Computed values

compound	system	method	remark	surface stress along the cell's 9.17 Å edge (positive if tensile) [N/m]	surface stress perpendicular to the cell's 9.17 Å edge (positive if tensile) [N/m]	magnitude of the shear surface stress along the cell's 9.17 Å edge [N/m]
a free-standing (101) film of 6 cation layers cut from rutile (P42/mnm) TiO2	2×1 cell, with 2 HCl taken up on each face per 50 Å² cell	r2SCAN+rVV10	not checked against measurements	-1.28	-0.02	0.10